Simulation summary

Crystal	Case	Method	Remark	Result
dried amorphous SiO2, with strained, exposed Si and 1.4 free OH per nm²	reaction O-H* + WF6 → O-WF5* + HF (first ligand exchange), cell area 1.45 nm²	r2SCAN+rVV10	one patch of a glass that a learned potential made	energy of the slab's highest occupied state with respect to vacuum prior to reaction -8.01 eV; energy of the slab's lowest unoccupied state relative to the vacuum level before reaction -2.22 eV; outward dipole moment of the cell at the transition state relative to the unreacted surface -0.04 e Å
bare amorphous Al2O3	etch step CF3I(g) → CF3 (on 1 O) + I (on 1 Al), with the surface's O-Al and O-Al formed, and O-Al parted (CF3I breaking its C-I bond), 1.11 nm² cell	r2SCAN+rVV10	one patch of a glass that a learned potential made	energy of the highest occupied state of the initial slab, referenced to vacuum -7.20 eV; slab LUMO energy vs. vacuum before the reaction step -2.90 eV; outward dipole moment of the cell at the TS relative to the unreacted surface 0.51 e Å
hydrogen-passivated Si0.5Ge0.5(100)-2×1 surface with a single H bonded to every dimer atom	etch step (*Si)SiH3 → *SiH + SiH2(g) (SiH2 leaving; once the site has reacted with 2 H2), reacting Si with initial Si–H 1.48, 1.48, 1.49 Å and Si–Si 2.35 Å, 1.48 Å and 2.35 Å bonds cleaved, 1.22 nm² supercell	r2SCAN+rVV10	its k-points omit Γ, so the gap may be too wide; may include the relief of strain in an etched pit; one random arrangement of the alloy	slab HOMO energy vs. vacuum after reaction, with any gas-phase product removed -5.07 eV; slab LUMO energy vs. vacuum after reaction, with any gas-phase product removed -3.24 eV
Si(100)-(2×1), with one H on each dimer atom	etch step H2O2(g) → H2O (near the surface, with no covalent bond to it) + O (on a further Si and a further Si), with the surface's Si-Si parted (the first reaction of H2O2 near the Si-Si dimer bond of (*Si)2(*SiH)SiH; biaxially strained by -2%), 1.14 nm² cell	r2SCAN+rVV10	its k-points omit Γ, so the gap may be too wide	energy of the highest occupied state of the initial slab, referenced to vacuum -5.05 eV; slab LUMO energy vs. vacuum before the reaction step -3.39 eV
clean GaAs(110) surface	etch step *GaF2 + HF(g) → *GaF2-F + H (on 1 As), where F is shared with Ga (HF splitting its H-F bond; once the site has reacted with 2 HF), cell area 1.35 nm²	r2SCAN+rVV10	its k-points omit Γ, so the gap may be too wide	energy of the highest occupied state of the initial slab, referenced to vacuum -6.06 eV; slab LUMO energy vs. vacuum before the reaction step -4.32 eV
slab of Ge(111) whose top-layer atoms are each capped with one H	etch step (*Ge)SiH2F + HF(g) + H2O(g) → *GeH + H2O(g) + SiH2F2(g) (HF breaking the last Si-Ge back bond, with H2O as the proton's relay), cell area 1.25 nm²	r2SCAN+rVV10	its k-points omit Γ, so the gap may be too wide	energy of the highest occupied state of the initial slab, referenced to vacuum -4.78 eV; slab LUMO energy vs. vacuum before the reaction step -3.30 eV; slab HOMO energy vs. vacuum after reaction, with any gas-phase product removed -4.69 eV; slab LUMO energy vs. vacuum after reaction, with any gas-phase product removed -3.20 eV
monolayer MoS2, with one top S in 16 missing	reaction H2 → H* + H* (dissociative adsorption), cell area 1.40 nm²	r2SCAN+rVV10	its k-points omit Γ, so the gap may be too wide	energy of the slab's highest occupied state with respect to vacuum prior to reaction -6.07 eV; energy of the slab's lowest unoccupied state relative to the vacuum level before reaction -4.85 eV
GaN(10-10), with one F on each top Ga and one H on each top N	etch step *GaF + HCl(g) → *GaF-Cl + H (on 1 N) (HCl splitting its H-Cl bond), 0.99 nm² cell	r2SCAN+rVV10	-	energy of the highest occupied state of the initial slab, referenced to vacuum -8.09 eV; slab LUMO energy vs. vacuum before the reaction step -5.20 eV; outward dipole moment of the cell at the TS relative to the unreacted surface -0.06 e Å